Task: estimate the SCAN result for gamma-aluminum trihydride(010) (t$_{film}$ = 11.0 Å).
Answer: electron affinity 3.2 eV

Q: What does r2SCAN meta-GGA give for a neutral O vacancy (V$_\text{O}$) (3-fold site) in rhombohedral NaTiO$_{2}$ (space group R3m) (periodic cell with 28 atoms)?
A: The density of states within about 0.4 eV of the Fermi level is 0.455 states/eV per atom.